Calculated properties

Within Boltzmann equation in r2SCAN+U, MgVO2 (P4mm) (temperature: 300) is found to have a mode-averaged phonon linewidth normalized by frequency at 300 K in r2SCAN with a Hubbard U correction of 0.7 %.
Within Boltzmann equation in r2SCAN+U, Nd3Ni2Sb3O14 (C2) (temperature: 300) is found to have a mode-averaged phonon linewidth normalized by frequency at 300 K in r2SCAN with a Hubbard U correction of 2.3 % and a coherence fraction κC/κL at 300 K (r2SCAN+U, BTE) of 9.73 %.
LuVWO6 (Pna21) (temperature: 300) was studied in Boltzmann equation in r2SCAN+U, where its mode-averaged phonon linewidth normalized by frequency at 300 K in r2SCAN with a Hubbard U correction equals 1.5 % and its coherence fraction κC/κL at 300 K (r2SCAN+U, BTE) equals 6.95 %.
Na2PbNiO4 (C2/c) was studied in Boltzmann equation in r2SCAN+U, where its mode-averaged phonon linewidth normalized by frequency at 300 K in r2SCAN with a Hubbard U correction equals 2.4 %.
RbCrTiV2O8 (Cm) (temperature: 300) was studied in Boltzmann equation in r2SCAN+U, where its mode-averaged phonon linewidth normalized by frequency at 300 K in r2SCAN with a Hubbard U correction equals 2.9 % and its coherence fraction κC/κL at 300 K (r2SCAN+U, BTE) equals 6.12 %.
Gd7Mo7O30 (R-3) (temperature: 300) was studied in Boltzmann equation in r2SCAN+U, where its mode-averaged phonon linewidth normalized by frequency at 300 K in r2SCAN with a Hubbard U correction equals 3.2 % and its coherence fraction κC/κL at 300 K (r2SCAN+U, BTE) equals 37.22 %.
K2Mn3Fe2O10 (C2/m) (temperature: 300) was studied in Boltzmann equation in r2SCAN+U, where its mode-averaged phonon linewidth normalized by frequency at 300 K in r2SCAN with a Hubbard U correction equals 1.5 % and its coherence fraction κC/κL at 300 K (r2SCAN+U, BTE) equals 8.51 %.
MnVF4 (P2/m) (temperature: 300) was studied in Boltzmann equation in r2SCAN+U, where its mode-averaged phonon linewidth normalized by frequency at 300 K in r2SCAN with a Hubbard U correction equals 2.3 % and its coherence fraction κC/κL at 300 K (r2SCAN+U, BTE) equals 10.76 %.